Relaxed structures from a DFT study of an O vacancy near the interface of monoclinic HfO2(001) on amorphous SiO2

They can include metastable forms and reference structures, such as a clean host or a free molecule. Learned potentials proposed many of the starting structures, and made any amorphous part.

A reaction's end (H3Hf50NO177Si39), relaxed in r2SCAN:
270
Lattice="11.4649 0 0 0.1224 11.5557 0 0 0 26.6217" pbc="T T T"
O 10.507 1.817 0.111
O 0.513 4.072 0.067
O 2.891 8.636 0.089
O 7.941 8.8 0.085
O 3.457 11.319 0.073
O 1.18 6.726 0.22
O 6.197 4.16 0.303
O 2.794 2.296 0.499
O 9.637 5.322 0.489
O 0.6 9.309 0.509
O 7.471 0.24 0.62
Hf 5.699 11.393 0.667
O 5.462 7.01 0.755
Hf 3.552 6.78 0.972
Hf 10.004 9.015 0.969
Hf 0.796 2.237 1.223
Hf 7.794 4.491 1.252
Hf 9.139 0.782 1.403
Hf 4.755 3.192 1.375
Hf 2.423 10.101 1.542
Hf 0.138 5.583 1.584
Hf 6.834 7.984 1.67
O 1.206 0.315 1.764
O 8.335 2.685 1.812
O 3.638 4.896 1.755
O 5.872 9.729 1.881
O 10.641 7.356 1.997
O 5.495 1.452 2.357
O 10.149 10.691 2.398
O 0.93 3.779 2.545
O 7.764 6.173 2.465
O 3.307 8.362 2.568
O 10.835 1.752 2.74
O 8.626 8.678 2.716
O 6.316 4.026 2.825
O 1.699 6.277 2.815
O 3.876 10.975 2.767
O 3.564 2.859 3.218
O 10.328 5.119 3.219
O 8.16 0.565 3.284
O 1.267 9.745 3.267
O 5.903 7.589 3.493
Hf 0.238 0.012 3.651
Hf 7.169 2.304 3.688
Hf 2.647 4.625 3.694
Hf 9.512 6.985 3.71
Hf 4.86 9.364 3.743
Hf 3.999 1.065 4.019
Hf 1.795 7.943 4.127
Hf 8.691 10.311 4.095
Hf 10.881 3.364 4.154
Hf 6.34 5.7 4.173
O 1.96 0.803 4.4
O 8.877 3.05 4.51
O 4.343 5.403 4.479
O 6.678 10.042 4.457
O 11.248 7.569 4.561
O 5.889 1.332 5.032
O 10.573 10.568 5.044
O 1.333 3.656 5.095
O 8.244 5.948 5.115
O 3.672 8.268 5.156
O 11.175 1.488 5.331
O 4.399 10.746 5.34
O 6.627 3.804 5.388
O 2.089 6.102 5.416
O 8.974 8.408 5.371
O 3.621 2.076 5.891
O 1.389 8.997 5.912
O 8.305 11.325 5.921
O 10.524 4.41 5.955
O 5.983 6.621 6.05
Hf 1.618 1.766 6.277
Hf 8.505 4.084 6.349
Hf 10.878 8.647 6.34
Hf 6.306 10.987 6.292
Hf 3.952 6.388 6.378
Hf 9.93 0.442 6.705
Hf 5.34 2.775 6.71
Hf 3.134 9.679 6.737
Hf 0.798 5.093 6.784
Hf 7.726 7.372 6.789
O 2.17 11.475 7.034
O 9.006 2.267 7.135
O 4.404 4.567 7.143
O 6.756 9.158 7.11
O 11.347 6.889 7.236
O 10.912 10.307 7.642
O 6.243 1.08 7.654
O 1.681 3.386 7.702
O 8.604 5.686 7.768
O 4.037 7.99 7.765
O 0.13 1.324 7.931
O 4.815 10.552 7.926
O 7.049 3.659 7.997
O 2.478 5.953 8.044
O 9.381 8.227 8.035
O 8.849 0.109 8.516
O 4.302 2.462 8.526
O 2.03 9.328 8.495
O 11.181 4.746 8.623
O 6.69 7.065 8.682
Hf 7.949 1.908 8.907
Hf 5.701 8.844 8.944
Hf 1.12 11.147 8.868
Hf 3.364 4.249 8.974
Hf 10.266 6.558 9.077
Hf 4.75 0.635 9.279
Hf 0.193 2.928 9.357
Hf 7.133 5.242 9.434
Hf 9.414 9.864 9.36
Hf 2.523 7.599 9.457
O 2.753 0.272 9.66
O 7.433 9.544 9.76
O 9.672 2.467 9.882
O 5.13 4.922 9.884
O 0.56 7.154 9.926
O 11.289 10.156 10.206
O 6.631 0.879 10.254
O 2.057 3.217 10.283
O 8.997 5.413 10.393
O 4.461 7.777 10.388
O 0.495 1.024 10.495
O 7.369 3.337 10.531
O 5.184 10.28 10.505
O 2.868 5.65 10.639
O 9.718 7.962 10.74
O 4.366 1.7 11.047
O 2.142 8.928 11.092
O 9.014 11.02 11.131
O 11.297 3.906 11.257
Hf 2.357 1.28 11.488
O 6.747 6.184 11.539
Hf 9.261 3.692 11.584
Hf 4.738 5.979 11.649
Hf 7.114 10.511 11.608
Hf 0.126 8.343 11.705
Hf 10.669 0.058 11.83
Hf 6.164 2.261 11.789
Hf 3.88 9.543 11.884
Hf 1.595 4.651 12.023
O 3.136 11.247 12.367
O 5.044 3.902 12.542
O 1.477 6.972 12.548
Hf 8.42 7.079 12.452
O 7.625 8.844 12.457
O 11.098 9.95 12.732
O 9.688 1.703 12.848
O 2.579 2.967 12.816
O 7.242 0.752 12.872
O 0.835 0.842 13.015
O 7.655 3.155 13.034
O 4.036 7.8 12.992
O 9.424 4.996 13.091
O 5.533 10.542 13.075
O 10.485 7.164 13.215
O 3.306 5.495 13.282
O 4.758 1.606 13.619
Si 4.015 3.121 13.561
Si 2.726 6.993 13.577
Si 8.275 1.789 13.65
O 0.538 4.87 13.65
Si 10.649 5.663 13.942
Si 5.057 0.058 14.234
O 1.671 10.034 14.225
Si 0.917 0.007 14.395
O 7.989 6.861 14.412
H 8.261 10.109 14.859
O 2.282 7.584 15.021
H 11.168 11.543 14.965
O 3.848 3.535 15.07
N 9.187 10.451 15.077
O 4.077 10.887 15.145
O 6.181 0.339 15.35
O 8.196 1.81 15.286
H 9.131 11.413 15.374
O 10.503 5.467 15.54
Si 1.543 8.974 15.453
O 1.84 0.675 15.572
O 11.448 8.756 15.722
Si 8.019 7.098 15.996
Si 6.867 1.488 16.234
Si 10.046 9.452 16.168
Si 2.99 11.184 16.292
O 5.957 2.824 16.459
Si 4.537 3.645 16.514
O 6.562 7.566 16.485
O 9.061 8.236 16.469
O 2.284 9.762 16.68
O 4.627 5.233 16.787
O 8.497 5.872 16.983
Si 10.082 5.529 17.1
O 10.406 10.309 17.495
O 3.497 0.347 17.584
O 3.495 3.003 17.56
O 7.176 0.805 17.666
O 4.371 7.806 17.66
O 6.339 9.854 17.738
O 11.157 6.583 17.755
Si 5.934 8.288 17.773
O 2.355 6.088 17.916
Si 3.961 6.238 17.887
O 10.187 4.246 18.124
Si 3.091 1.695 18.403
Si 7.022 11.048 18.615
O 1.514 1.659 18.733
Si 0.98 6.376 18.727
Si 10.087 10.578 19.048
O 6.458 7.712 19.209
O 8.471 10.662 19.245
O 4.673 5.76 19.268
O 10.739 0.374 19.464
O 1.222 7.695 19.601
O 3.99 1.723 19.728
Si 10.737 4.236 19.677
O 0.626 5.131 19.699
O 5.941 11.329 19.784
Si 0.427 1.404 19.918
Si 5.942 6.418 20.03
O 10.706 9.401 19.978
O 11.109 2.774 20.211
O 7.18 5.4 20.221
Si 0.687 8.892 20.51
O 1.829 10.053 20.457
Si 4.849 0.724 20.657
O 9.662 4.845 20.726
O 1.24 0.91 21.244
Si 8.217 5.003 21.406
O 5.874 1.637 21.497
O 5.372 6.782 21.506
O 3.857 11.448 21.526
Si 2.254 11.143 21.593
O 5.165 4.127 21.987
O 7.708 3.584 22.06
O 0.539 8.433 22.061
Si 6.233 2.954 22.339
O 8.227 6.196 22.537
Si 4.999 5.635 22.581
O 1.792 10.518 23.036
O 3.522 5.777 23.151
Si 0.774 9.28 23.418
O 6.017 5.774 23.832
O 6.081 2.442 23.879
Si 7.398 6.586 23.898
O 10.82 9.805 23.962
O 7.096 8.142 24.21
O 10.124 0.682 24.329
O 11.179 2.986 24.429
O 1.75 4.545 24.407
O 8.303 10.363 24.479
O 3.554 1.427 24.58
Si 3.23 5.122 24.608
O 1.346 8.341 24.598
O 10.79 5.534 24.746
Si 9.822 10.74 24.799
Si 4.845 2.407 24.9
O 4.204 3.876 24.983
Si 0.336 4.333 25.074
Si 11.085 1.598 25.203
O 8.214 6.018 25.178
Si 7.278 9.374 25.268
O 1.135 1.075 25.642
O 3.435 6.192 25.739
Si 9.716 6.23 25.732
O 5.96 10.182 25.702
Si 2.767 1.092 25.963
O 10.162 7.739 25.986
Si 1.389 8.202 26.2
O 5.255 1.811 26.368
O 9.978 10.753 26.418

A reaction's end (H3Hf50NO177Si39), relaxed in r2SCAN:
270
Lattice="11.4649 0 0 0.1224 11.5557 0 0 0 26.6217" pbc="T T T"
O 0.538 4.087 0.043
O 10.486 1.845 0.099
O 2.868 8.649 0.067
O 7.932 8.852 0.118
O 3.44 11.323 0.084
O 1.164 6.737 0.187
O 6.129 4.17 0.297
O 2.768 2.297 0.507
O 9.644 5.293 0.54
O 0.577 9.312 0.49
O 7.441 0.258 0.62
O 5.451 7.021 0.745
Hf 5.666 11.411 0.688
Hf 3.539 6.787 0.931
Hf 9.987 9.022 0.973
Hf 0.771 2.236 1.219
Hf 7.741 4.497 1.232
Hf 9.113 0.793 1.399
Hf 4.709 3.198 1.385
Hf 2.391 10.097 1.538
Hf 0.127 5.588 1.578
O 3.593 4.907 1.742
Hf 6.813 7.994 1.679
O 1.178 0.315 1.771
O 8.293 2.693 1.8
O 5.842 9.732 1.886
O 10.624 7.36 2
O 5.458 1.449 2.359
O 10.118 10.693 2.396
O 0.901 3.775 2.539
O 7.737 6.167 2.459
O 3.275 8.356 2.551
O 10.803 1.749 2.74
O 8.605 8.671 2.725
O 6.282 4.025 2.817
O 1.661 6.277 2.822
O 3.841 10.969 2.771
O 3.529 2.857 3.229
O 10.323 5.121 3.235
O 8.132 0.562 3.284
O 1.232 9.735 3.265
O 5.874 7.582 3.494
Hf 0.199 0.003 3.654
Hf 7.128 2.297 3.683
Hf 2.603 4.622 3.698
Hf 9.484 6.971 3.71
Hf 4.819 9.352 3.743
Hf 3.958 1.054 4.025
Hf 1.756 7.935 4.126
Hf 8.654 10.304 4.098
Hf 10.846 3.355 4.155
Hf 6.305 5.689 4.172
O 1.921 0.785 4.408
O 6.639 10.034 4.449
O 8.84 3.042 4.5
O 4.307 5.391 4.472
O 11.213 7.557 4.567
O 5.85 1.314 5.029
O 1.297 3.634 5.1
O 8.209 5.927 5.116
O 10.537 10.549 5.051
O 3.63 8.248 5.152
O 11.135 1.466 5.345
O 4.354 10.723 5.344
O 6.584 3.779 5.383
O 2.047 6.075 5.417
O 8.935 8.385 5.378
O 3.579 2.038 5.906
O 1.345 8.969 5.924
O 8.266 11.291 5.932
O 10.483 4.376 5.965
O 5.943 6.583 6.056
Hf 1.576 1.729 6.292
Hf 8.463 4.051 6.348
Hf 10.834 8.613 6.35
Hf 6.263 10.954 6.294
Hf 3.911 6.35 6.379
Hf 9.891 0.409 6.717
Hf 5.302 2.745 6.714
Hf 3.088 9.648 6.745
Hf 0.76 5.054 6.79
Hf 7.688 7.341 6.792
O 2.116 11.438 7.048
O 8.949 2.226 7.126
O 4.344 4.526 7.138
O 6.69 9.112 7.091
O 11.299 6.848 7.238
O 6.191 1.041 7.65
O 1.636 3.341 7.715
O 10.867 10.265 7.664
O 8.56 5.644 7.775
O 3.985 7.948 7.763
O 4.76 10.513 7.927
O 0.08 1.279 7.967
O 6.998 3.621 7.992
O 2.426 5.909 8.046
O 9.335 8.186 8.042
O 8.816 0.075 8.529
O 4.261 2.424 8.543
O 1.992 9.29 8.519
O 11.139 4.696 8.63
O 6.652 7.027 8.69
Hf 7.892 1.863 8.901
Hf 5.644 8.797 8.938
Hf 1.064 11.1 8.896
Hf 3.3 4.199 8.981
Hf 10.215 6.505 9.075
Hf 4.673 0.585 9.279
Hf 0.139 2.881 9.384
Hf 7.08 5.197 9.437
Hf 9.371 9.825 9.375
Hf 2.472 7.542 9.463
O 2.677 0.243 9.673
O 7.376 9.535 9.706
O 9.611 2.442 9.866
O 5.079 4.882 9.86
O 0.507 7.09 9.928
O 6.56 0.828 10.238
O 11.259 10.097 10.248
O 1.999 3.168 10.314
O 8.945 5.371 10.415
O 4.413 7.719 10.39
O 7.305 3.281 10.529
O 5.109 10.215 10.502
O 0.432 0.971 10.582
O 2.815 5.584 10.64
O 9.666 7.904 10.738
O 4.28 1.596 11.073
O 2.091 8.81 11.132
O 8.952 10.941 11.147
O 11.222 3.862 11.268
O 6.7 6.09 11.546
Hf 2.282 1.17 11.554
Hf 9.185 3.626 11.586
Hf 4.692 5.902 11.641
Hf 7.038 10.441 11.583
Hf 0.095 8.233 11.735
Hf 6.089 2.182 11.774
Hf 3.843 9.439 11.907
Hf 10.754 11.477 11.893
Hf 1.532 4.574 12.034
O 7.478 8.731 12.345
Hf 8.408 7.027 12.384
O 3.006 11.112 12.354
O 4.967 3.828 12.484
O 1.445 6.821 12.564
O 9.606 1.625 12.811
O 10.883 9.758 12.776
O 7.163 0.649 12.856
O 2.497 2.852 12.859
O 7.56 3.057 13.04
O 3.995 7.671 12.995
O 9.319 4.889 13.135
O 10.497 7.001 13.145
O 5.442 10.475 13.072
O 0.627 0.554 13.234
O 3.264 5.358 13.286
Si 3.962 3.068 13.542
O 4.758 1.568 13.606
Si 8.194 1.684 13.611
Si 2.695 6.856 13.592
O 0.448 4.697 13.682
Si 10.573 5.54 13.954
Si 5.02 0.014 14.228
O 8.188 7.024 14.379
O 1.543 9.903 14.359
Si 0.631 11.401 14.734
H 11.364 2.433 14.768
O 2.266 7.397 15.048
O 3.83 3.471 15.057
O 3.935 11 15.083
O 8.186 1.639 15.245
O 6.149 0.196 15.364
N 11.095 1.679 15.396
H 10.093 1.739 15.544
Si 1.617 8.812 15.549
O 9.086 9.28 15.494
O 10.408 5.365 15.565
Si 8.382 7.818 15.757
O 1.574 0.33 15.925
Si 10.525 9.948 15.9
O 0.091 8.665 16.063
Si 6.867 1.345 16.217
H 0.082 1.853 16.287
O 5.988 2.704 16.372
O 6.918 7.958 16.414
Si 2.981 11.017 16.369
Si 4.591 3.538 16.466
O 4.794 5.109 16.74
O 2.555 9.485 16.717
O 9.206 7.065 16.971
Si 10.344 5.928 17.083
O 10.317 10.611 17.382
O 3.55 2.902 17.512
O 0.314 6.53 17.523
O 3.542 0.232 17.618
O 4.686 7.663 17.604
O 7.202 0.787 17.69
Si 6.166 8.327 17.773
Si 4.302 6.116 17.913
O 6.297 9.924 17.89
O 2.736 5.966 18.191
O 10.056 4.799 18.266
Si 3.144 1.612 18.381
O 1.558 1.621 18.688
Si 7.061 11.083 18.713
Si 1.309 6.397 18.78
Si 10.127 10.658 18.978
O 5.13 5.621 19.208
O 6.736 7.711 19.18
O 8.525 10.677 19.295
O 10.749 0.429 19.521
O 1.444 7.774 19.597
O 4.031 1.718 19.712
Si 10.776 4.451 19.716
O 10.84 9.406 19.734
O 0.707 5.27 19.772
Si 0.443 1.494 19.866
O 11.127 2.896 19.934
O 6.026 11.39 19.914
Si 6.233 6.441 20.046
O 7.483 5.488 20.355
Si 0.782 8.976 20.424
O 1.858 10.199 20.435
Si 4.878 0.786 20.716
O 9.868 4.854 20.998
O 1.243 1.06 21.232
O 5.893 1.721 21.541
O 5.497 6.824 21.453
O 3.729 0.003 21.59
Si 8.393 5.027 21.605
Si 2.239 11.277 21.601
O 5.255 4.199 21.964
O 0.534 8.551 21.98
O 7.787 3.613 22.188
Si 6.282 3.019 22.392
Si 5.052 5.705 22.538
O 8.339 6.2 22.748
O 1.732 10.624 23.021
O 3.555 5.83 23.074
Si 0.743 9.35 23.375
O 6.006 5.829 23.841
O 6.068 2.506 23.924
O 10.774 9.826 23.933
Si 7.393 6.602 24.02
O 10.114 0.709 24.326
O 1.691 4.721 24.339
O 7.105 8.164 24.274
O 11.251 2.983 24.406
Si 3.212 5.192 24.534
O 8.273 10.41 24.495
O 3.528 1.434 24.582
O 1.318 8.401 24.559
O 10.68 5.488 24.758
Si 9.801 10.769 24.795
Si 4.8 2.443 24.902
O 4.115 3.896 24.92
Si 0.328 4.365 25.056
Si 11.087 1.613 25.2
Si 7.265 9.421 25.302
O 8.115 6.017 25.357
O 1.118 1.058 25.661
O 3.451 6.241 25.683
O 5.931 10.206 25.717
Si 9.672 6.207 25.79
Si 2.752 1.092 25.969
O 10.122 7.721 26
Si 1.369 8.219 26.164
O 5.203 1.837 26.372
O 9.968 10.769 26.415

A reaction's end (H3Hf50NO177Si39), relaxed in r2SCAN:
270
Lattice="11.4649 0 0 0.1224 11.5557 0 0 0 26.6217" pbc="T T T"
O 10.494 1.822 0.112
O 0.514 4.074 0.063
O 2.876 8.637 0.082
O 7.933 8.806 0.09
O 3.445 11.318 0.074
O 1.165 6.729 0.209
O 6.182 4.159 0.304
O 2.781 2.295 0.505
O 9.636 5.317 0.5
O 0.588 9.312 0.505
O 7.456 0.24 0.626
Hf 5.683 11.393 0.678
O 5.45 7.01 0.757
Hf 3.539 6.781 0.967
Hf 9.994 9.016 0.971
Hf 0.784 2.236 1.225
Hf 7.782 4.49 1.25
Hf 9.127 0.781 1.406
Hf 4.743 3.193 1.383
Hf 2.411 10.1 1.539
Hf 0.132 5.585 1.583
Hf 6.825 7.981 1.671
O 1.196 0.315 1.768
O 8.324 2.685 1.813
O 3.626 4.896 1.754
O 5.865 9.725 1.883
O 10.635 7.357 1.998
O 5.485 1.452 2.364
O 10.14 10.69 2.4
O 0.921 3.778 2.547
O 7.756 6.17 2.464
O 3.298 8.363 2.561
O 10.825 1.751 2.745
O 8.617 8.676 2.716
O 6.307 4.024 2.827
O 1.692 6.278 2.812
O 3.87 10.976 2.761
O 3.554 2.859 3.224
O 10.325 5.119 3.223
O 8.153 0.564 3.288
O 1.257 9.743 3.266
O 5.896 7.586 3.495
Hf 0.229 0.011 3.655
Hf 7.159 2.302 3.691
Hf 2.635 4.624 3.696
Hf 9.504 6.982 3.709
Hf 4.851 9.362 3.74
Hf 3.989 1.061 4.022
Hf 1.785 7.942 4.126
Hf 8.683 10.308 4.097
Hf 10.872 3.362 4.158
Hf 6.331 5.697 4.174
O 1.952 0.797 4.406
O 8.868 3.049 4.51
O 4.335 5.398 4.478
O 6.668 10.043 4.453
O 11.24 7.567 4.561
O 5.88 1.327 5.035
O 10.565 10.564 5.049
O 1.325 3.651 5.101
O 8.237 5.943 5.116
O 3.662 8.263 5.15
O 11.167 1.484 5.339
O 4.387 10.743 5.334
O 6.617 3.797 5.391
O 2.078 6.095 5.417
O 8.965 8.403 5.367
O 3.613 2.068 5.9
O 1.378 8.994 5.912
O 8.299 11.317 5.926
O 10.515 4.402 5.96
O 5.974 6.61 6.051
Hf 1.61 1.759 6.286
Hf 10.868 8.64 6.34
Hf 6.296 10.985 6.289
Hf 8.496 4.076 6.352
Hf 3.944 6.377 6.377
Hf 9.923 0.435 6.713
Hf 5.332 2.77 6.718
Hf 3.125 9.674 6.732
Hf 0.79 5.082 6.789
Hf 7.72 7.364 6.785
O 2.166 11.472 7.045
O 8.995 2.259 7.135
O 4.392 4.558 7.149
O 6.742 9.147 7.096
O 11.335 6.876 7.23
O 6.234 1.074 7.656
O 1.674 3.375 7.713
O 10.906 10.298 7.651
O 8.596 5.677 7.771
O 4.027 7.985 7.751
O 0.124 1.314 7.948
O 4.804 10.549 7.914
O 7.038 3.652 8.001
O 2.468 5.941 8.048
O 9.373 8.222 8.024
O 8.845 0.104 8.521
O 4.295 2.455 8.542
O 2.025 9.32 8.492
O 11.173 4.731 8.628
O 6.684 7.057 8.677
Hf 7.942 1.901 8.909
Hf 5.693 8.834 8.927
Hf 1.118 11.138 8.88
Hf 3.351 4.238 8.987
Hf 10.249 6.544 9.068
Hf 4.735 0.622 9.28
Hf 0.191 2.92 9.376
Hf 7.111 5.235 9.443
Hf 2.509 7.587 9.447
Hf 9.418 9.857 9.36
O 2.746 0.249 9.687
O 7.432 9.543 9.74
O 9.667 2.463 9.883
O 5.113 4.909 9.889
O 0.545 7.137 9.909
O 11.294 10.139 10.219
O 6.62 0.875 10.252
O 2.053 3.202 10.306
O 8.981 5.404 10.407
O 4.449 7.768 10.36
O 0.496 1.003 10.52
O 7.357 3.325 10.537
O 5.183 10.276 10.473
O 2.855 5.639 10.657
O 9.702 7.951 10.712
O 4.348 1.653 11.076
O 2.124 8.9 11.086
O 9.025 11.015 11.139
O 11.29 3.9 11.273
Hf 2.338 1.258 11.531
O 6.721 6.17 11.517
Hf 9.252 3.674 11.588
Hf 7.119 10.497 11.587
Hf 4.711 5.977 11.662
Hf 0.1 8.321 11.684
Hf 6.146 2.249 11.786
Hf 3.874 9.545 11.838
Hf 10.691 0.028 11.866
Hf 1.588 4.647 12.057
Hf 8.395 7.053 12.425
O 7.629 8.832 12.435
O 3.029 11.181 12.402
O 5.018 3.885 12.548
O 1.443 6.958 12.538
O 11.05 9.895 12.745
O 7.206 0.726 12.873
O 9.654 1.646 12.856
O 2.574 2.962 12.851
O 4.042 7.806 12.932
O 7.634 3.128 13.043
O 5.512 10.535 13.015
O 0.775 0.943 13.076
O 9.409 4.96 13.099
O 10.448 7.143 13.205
O 3.282 5.548 13.322
Si 2.704 7.066 13.55
O 4.733 1.565 13.64
Si 8.241 1.755 13.648
Si 4.017 3.088 13.585
O 0.522 4.869 13.676
Si 10.622 5.65 13.944
Si 5.064 0.004 14.221
O 7.901 6.793 14.356
O 1.315 10.409 14.485
Si 0.925 0.478 14.628
O 2.268 7.874 14.888
H 9.929 10.571 14.964
O 3.892 3.562 15.078
O 4.115 10.737 15.106
O 8.188 1.738 15.282
O 6.156 0.295 15.364
H 10.177 1.143 15.457
O 10.456 5.474 15.541
Si 1.473 9.17 15.502
O 2.21 0.906 15.555
N 11.166 1.092 15.597
Si 7.972 7.295 15.873
O 11.456 8.707 15.902
O 8.824 8.657 15.98
Si 10.101 9.603 16.039
Si 6.865 1.431 16.244
Si 3.125 11.223 16.28
O 6.504 7.632 16.433
H 11.428 1.381 16.525
O 5.979 2.786 16.467
Si 4.574 3.633 16.525
O 2.292 9.89 16.727
O 4.685 5.217 16.82
O 8.607 6.295 17.014
Si 10.097 5.682 17.097
O 10.18 10.366 17.458
O 3.672 0.347 17.584
O 3.524 3.001 17.57
O 7.183 0.77 17.684
O 11.247 6.651 17.726
O 4.369 7.784 17.708
Si 5.927 8.284 17.78
O 6.324 9.848 17.798
O 2.396 6.045 17.937
Si 4 6.206 17.921
O 10.091 4.399 18.129
Si 3.145 1.669 18.385
O 1.548 1.557 18.652
Si 1.028 6.396 18.731
Si 7.004 11.043 18.668
Si 10.036 10.579 19.041
O 6.498 7.668 19.183
O 4.707 5.725 19.301
O 10.742 0.357 19.422
O 8.438 10.674 19.351
Si 10.717 4.277 19.649
O 1.29 7.703 19.619
O 0.607 5.163 19.69
Si 0.438 1.392 19.843
O 3.966 1.737 19.759
O 5.912 11.341 19.819
O 10.724 9.378 19.89
O 11.125 2.779 20.044
Si 5.981 6.399 20.039
O 7.221 5.385 20.244
Si 0.696 8.907 20.486
O 1.817 10.087 20.451
Si 4.826 0.741 20.689
O 9.689 4.804 20.785
O 1.224 0.948 21.203
Si 8.238 4.986 21.446
O 5.86 1.645 21.525
O 5.411 6.786 21.511
Si 2.224 11.179 21.591
O 3.828 11.474 21.559
O 5.177 4.138 21.998
O 0.51 8.468 22.04
O 7.715 3.572 22.096
Si 6.232 2.959 22.365
Si 5.008 5.647 22.586
O 8.238 6.182 22.572
O 1.736 10.559 23.028
O 3.524 5.789 23.141
Si 0.739 9.302 23.407
O 6.01 5.783 23.849
O 6.074 2.45 23.904
Si 7.394 6.587 23.921
O 10.78 9.803 23.958
O 7.098 8.146 24.217
O 10.113 0.688 24.331
O 11.184 2.985 24.427
O 1.733 4.575 24.391
O 8.276 10.384 24.489
O 3.541 1.43 24.585
Si 3.22 5.135 24.597
O 1.326 8.366 24.586
O 10.766 5.527 24.748
Si 9.799 10.75 24.802
Si 4.828 2.413 24.91
O 4.18 3.88 24.979
Si 0.329 4.338 25.072
Si 11.076 1.601 25.207
O 8.194 6.018 25.211
Si 7.263 9.381 25.276
O 1.123 1.072 25.648
O 3.427 6.202 25.731
Si 9.706 6.227 25.744
O 5.941 10.179 25.712
Si 2.755 1.092 25.968
O 10.151 7.737 25.989
Si 1.375 8.208 26.189
O 5.235 1.814 26.378
O 9.963 10.757 26.421
